With r2SCAN, we obtain for FrClO4 (No. 137) a volume of 21.4 Å³/atom.
With r2SCAN, we obtain for CoNiP (No. 62) a size of the Ni NMR quadrupolar coupling CQ of 4.63 MHz, a highest NQR transition frequency for Ni of 2.51 MHz, an electric field gradient Vzz at P of -1.05 ×10²¹ V/m² and a quadrupole asymmetry parameter for phosphorus of 0.57.
With r2SCAN, we obtain for CuCoAlSe4 (No. 91) an electric field gradient Vzz at Cu of -1.17 ×10²¹ V/m², a quadrupole asymmetry parameter for copper of 0.81, a size of the Cu NMR quadrupolar coupling CQ of 6.20 MHz, a highest NQR transition frequency for Cu of 3.42 MHz, an electric field gradient Vzz at Co of -0.82 ×10²¹ V/m² and a quadrupole asymmetry parameter for cobalt of 0.51.
With r2SCAN, we obtain for Na2LaPuS4 (P2/m) an absolute value of the spin moment μS at the Pu site (SOC included) of 4.56 Bohr magnetons and a total spin magnetization with SOC of 4.84 μB per formula unit.
With r2SCAN, we obtain for Y3Ni2Zn4 (No. 12) a volume of 18.9 Å³/atom.
Calculations on MgZrRh (P4/nmm) with r2SCAN yield an electric field gradient Vzz at Mg of 0.17 ×10²¹ V/m², a quadrupole asymmetry parameter for magnesium of 0.00, a size of the Mg NMR quadrupolar coupling CQ of 0.801 MHz, a highest NQR transition frequency for Mg of 0.240 MHz, an electric field gradient Vzz at Zr of 3.80 ×10²¹ V/m² and a quadrupole asymmetry parameter for zirconium of 0.00.
With r2SCAN, we obtain for Ti5Ru (No. 194) a net magnetization of 0.26 Bohr magnetons per atom.
With r2SCAN, we obtain for BaRhAg2In4 (No. 166) a resistivity–mean free path product along the worst axis of 120 ×10⁻¹⁶ Ω m².